Simulation summary

With r2SCAN, we obtain for BP (space group F-43m) doped with O to 1.3×10²¹ cm⁻³ (3.12% substitution of P) (ordered array of charge-neutral dopants, undoped r2SCAN cell parameters, dopant point group 3m) (remark: not checked against measurements) a ⟨d_NN⟩ around O of 1.913 angstrom, a distance from O to its closest neighboring atom of 1.655 angstrom, a maximum nearest-neighbour distance of O of 2.689 angstrom, an off-site displacement of the oxygen atom of 0.45 angstrom, a total moment μ_tot per dopant of 1 Bohr magnetons and an average first-shell distance around the replaced atom in the undoped lattice of 1.964 angstrom.